Calculated properties

AuLi3S2 (Ibam), (010) surface plane, 16.9 Å film / DFT-PBE (remark: doubtful: it includes the strain energy of another functional's geometry) / surface energy: 0.49 J/m2
AuCu3-type Sn3Y (Pm-3m), (111) surface plane, 10.7 Å film / PET-OMAD-S (machine-learned potential) / surface energy: 0.47 J/m2
ordered Ge0.5SiSn0.5C (P3m1), (11-20) surface plane, 5.2 Å film / PBE+D3(BJ) (remark: doubtful: it includes the strain energy of another functional's geometry) / surface energy: 1.23 J/m2
Fe2MgO3 (I4/mmm), (001) surface plane, 12.9 Å film / PET-OMat-S (machine-learned potential) / surface energy: 0.61 J/m2
AuGe2SbTe5 (P3m1), (11-20) surface plane, 4.2 Å film / DFT (LDA) (remark: doubtful: it includes the strain energy of another functional's geometry) / surface energy: 0.38 J/m2
Ni3Pd2PtSi3 (Amm2), (010) surface plane, 10.6 Å film / DFT-PBE / surface energy: 1.65 J/m2
CoCu (R-3m), (11-20) surface plane, 7.5 Å film / DFT-PBE / surface energy: 1.96 J/m2
CGe2Si2Sn (P3m1), (11-20) surface plane, 3.8 Å film / DFT-PBEsol / surface energy: 0.93 J/m2
B1 NY, (110) surface plane, 10.3 Å film / SCAN (remark: doubtful: it includes the strain energy of another functional's geometry) / surface energy: 2.35 J/m2
BFe (I41/amd), (110) surface plane, 5.1 Å film / PET-OMat-S (machine-learned potential) / surface energy: 2.18 J/m2
Ti4NbRu5 (P4/m), (101) surface, 8.4 Å film / r2SCAN+rVV10 (remark: doubtful: it includes the strain energy of another functional's geometry) / surface energy: 3.29 J/m2
AlN3Sc2 (P-3m1), (10-10) surface plane, 10.8 Å film / DFT-PBEsol (remark: doubtful: it includes the strain energy of another functional's geometry) / surface energy: 3.14 J/m2